Calculated properties

Q: What does r2SCAN give for a vanadium dopant on a silicon site in sinoite (disilicon dinitride oxide) (1 out of 16)?
A: The ΔE_sub is 1.8 eV.

Q: What does MACE-MPA-0 (machine-learned potential) give for a gallium dopant on a silicon site in LaMn2BSi2 (P4/mmm) (1 out of 8)?
A: The ΔE_sub is 0.4 eV.

Q: What does r2SCAN+rVV10 give for Se substituting for Nb in rhombohedral KNbO3 (R3m) (1 in 9)?
A: The ΔE_sub is 9.5 eV.

Task: estimate the PBEsol result for a chlorine dopant on a carbon site (site 1 of 2) in Hf4NbC2N3 (Cm) (1 out of 6).
Answer: ΔE_sub 2.9 eV

Q: What does r2SCAN+SOC give for a bismuth dopant on a selenium site (next to 3 Hf) in HfZrSe2Te2 (P-3m1) (1 out of 16) (remark: doubtful: it includes the strain energy of another functional's geometry)?
A: The ΔE_sub is 2.7 eV.

Q: What does PBEsol give for a lithium dopant on a silver site (next to 8 Ag, 2 In and 2 Sb) in Ag6InSb (P4/mmm) (1 out of 24)?
A: The ΔE_sub is -0.8 eV.

Task: estimate the SevenNet-l3i5 (machine-learned potential) result for Mo substituting for Ti (site 3 of 3) in Ti3PtSi4 (Pm) (1 in 12).
Answer: ΔE_sub 0.6 eV

Task: estimate the r2SCAN+SOC result for Sb substituting for Bi in NiBi2 (Pa-3) (1 in 16) (remark: doubtful: it includes the strain energy of another functional's geometry).
Answer: ΔE_sub -0.3 eV

Task: estimate the r2SCAN result for a platinum dopant on a nickel site in CoNi2Cu3Al6 (Cmmm) (1 out of 4) (remark: doubtful).
Answer: ΔE_sub -0.7 eV

Task: estimate the HSE06 result for Sb substituting for Ga (site 1 of 2) in hexagonal Ga2S3 (P61) (1 in 12).
Answer: ΔE_sub 2.2 eV

Task: estimate the PET-OMAD-S (machine-learned potential) result for Hg substituting for Ga in Y2CuGa (P4/mmm) (1 in 8).
Answer: ΔE_sub 0.2 eV

Task: estimate the TM result for a phosphorus dopant on a tellurium site (3-fold site) in Chevrel-phase Mo3Te4 (1 out of 16).
Answer: ΔE_sub 0.9 eV

Task: estimate the HSE06 result for a palladium dopant on an aluminum site in Ti5Al2C3 MAX phase (1 out of 8).
Answer: ΔE_sub 0.4 eV

Q: What does LDA give for a bismuth dopant on an antimony site in NiAs-type cobalt monoantimonide (1 out of 16) (remark: doubtful: it includes the strain energy of another functional's geometry)?
A: The ΔE_sub is 0.8 eV.

Task: estimate the MS-PBEl result for an antimony dopant on a germanium site in La3In4Ge (I4/mcm) (1 out of 4) (remark: doubtful: it includes the strain energy of another functional's geometry).
Answer: ΔE_sub -0.9 eV

Task: estimate the PBEsol result for an indium dopant on a tin site in La3Y2Sn3 (P6_3/mcm) (1 out of 12).
Answer: ΔE_sub 0.9 eV

Task: estimate the HSE06 result for a selenium dopant on an oxygen site (4-fold site) in orthorhombic lanthanum scandate (Pnma) (1 out of 24).
Answer: ΔE_sub 5.0 eV

Q: What does HSE06 give for Li substituting for Ge in L12 Ni3Ge (Pm-3m) (1 in 8) (remark: doubtful)?
A: The ΔE_sub is -0.9 eV.

Task: estimate the PBEsol result for a tin dopant on an arsenic site in La6As2P3Se (P-1) (1 out of 6).
Answer: ΔE_sub 2.2 eV

Q: What does MACE-MPA-0 (machine-learned potential) give for a zinc dopant on a magnesium site in Mg2Ag5Cu (Pbam) (1 out of 8)?
A: The ΔE_sub is 0.5 eV.

Task: estimate the PBEsol result for a palladium dopant on an iridium site (next to 6 Ir and 6 Ta) in Ta4Ir5 (I4/mmm) (1 out of 15).
Answer: ΔE_sub 0.8 eV

Q: What does HSE06 give for an antimony dopant on a selenium site in Pb3S2Se (C2/c) (1 out of 6) (remark: doubtful)?
A: The ΔE_sub is 2.2 eV.

Q: What does WC give for a tantalum dopant on a titanium site in Sr2HfTiO6 (C2/m) (1 out of 4) (remark: doubtful: it includes the strain energy of another functional's geometry)?
A: The ΔE_sub is 1.1 eV.

Task: estimate the PET-MAD-S 1.6 (machine-learned potential) result for a tantalum dopant on a hafnium site in K2HfTeO6 (Fm-3m) (1 out of 4).
Answer: ΔE_sub 1.5 eV